Calculations on the vacancy-In pair (V_Ga–In_Ga) in wurtzite GaN (No. 186) (charge -1, spin 1, about Cs symmetry, nucleus: Ga with 4 N at 1.87 to 1.97 Å, 3.86 Å from the atom with the most spin) with PBEsol on HSE06 geometries yield a CQ(⁶⁹Ga) of -24.1 MHz and a Voronoi atomic spin population ρ of -0.001 electrons.